With DFT-r2SCAN, we obtain for Tl5Th3 (Cmcm) a nearest neighbours (Tl–Tl) of 3.10 Å and a nearest neighbours (Th–Tl) of 3.15 Å.
With DFT-r2SCAN, we obtain for Ru12Zr2P7 (P-6) a volume of 13.8 Å³/atom.
Calculations on AsOF3 (P1) with r2SCAN+rVV10 yield an elastic constant (C24) of 0.4 GPa, an elastic constant (C25) of -1.0 GPa, an elastic constant (C26) of -0.9 GPa, an elastic constant (C34) of -1.2 GPa, an elastic constant (C35) of -2.2 GPa and an elastic constant (C36) of -1.4 GPa.
Calculations on CuNi4W (C2/m) with DFT-r2SCAN yield a formation energy of 0.04 eV/atom.
Calculations on Ca2RhIr2 (Immm) with DFT-r2SCAN yield a states at the Fermi level of 0.40 per eV per atom.
With DFT-r2SCAN, we obtain for ZnIr2Zr2 (Immm) a shear modulus of 41.4 GPa, a Young's modulus of 115 GPa, a Poisson ratio of 0.39, a density of 11.7 g/cm³, a hydrostatic bulk modulus of 180 GPa and a universal anisotropy index of 1.5.
With r2SCAN+rVV10, we obtain for InAgS2 (Pmn2_1) a sunlight absorbed by an opaque piece of 77 %, a daylight through a 10 nm film of 65 %, a width of hyperbolic range of 0.00 eV and a mean interband ε2 from 800 to 2500 nm of 2.2.
With r2SCAN+rVV10, we obtain for CuYFr2Cl6 (Fm-3m) a highest NQR line (Cl) of 6.76 MHz.
With DFT-r2SCAN, we obtain for IrFe2Si (Immm) a mean interband ε2 from 800 to 2500 nm of 20.
Calculations on Zn2Rh3Si2 (R-3m) with DFT-r2SCAN yield a bulk modulus of 178 GPa.
Calculations on C5H11MnNO6 (Cc) with r2SCAN+U+rVV10 yield an electrons per atom (filled shells, C 2p) of 2.4, a band centre from the valence band top (filled shells, C 2p) of -6.61 eV, an electrons per atom (filled shells, O 2p) of 4.8 and a band centre from the valence band top (filled shells, O 2p) of -4.46 eV.
With DFT-r2SCAN, we obtain for IrYO4 (P2_1/c) (remark: elastically unstable) an elastic constant (C46) of 3.9 GPa.
With DFT-r2SCAN, we obtain for In4Au2Sr3 (C2/m) an elastic constant (C11) of 75.3 GPa, an elastic constant (C12) of 40.8 GPa, an elastic constant (C13) of 20.6 GPa, an elastic constant (C22) of 83.8 GPa, an elastic constant (C23) of 38.4 GPa and an elastic constant (C33) of 73.4 GPa.
Calculations on Pd2RhY3 (Cmmm) with DFT-r2SCAN yield an elastic constant (C11) of 147 GPa, an elastic constant (C12) of 84.4 GPa, an elastic constant (C13) of 75.2 GPa, an elastic constant (C22) of 149 GPa, an elastic constant (C23) of 74.8 GPa and an elastic constant (C33) of 156 GPa.
Calculations on Ga5Ni2La (Immm) with DFT-r2SCAN yield a mean Bader basin volume (La) of 22.2 Å³, a mean Bader basin volume (Ni) of 14.9 Å³ and a mean Bader basin volume (Ga) of 16.5 Å³.
With r2SCAN+rVV10 shifted to the HSE06 gap, we obtain for Ca4AsTe2Cl (P2/m) a computed onset above band gap of 0.14 eV, an onset of direct absorption at 10 per μm of 2.97 eV, a direct absorption at 589 nm of 1.4 per μm and an efficiency of an ideal solar cell 0.5 μm thick by direct absorption of 22.6 %.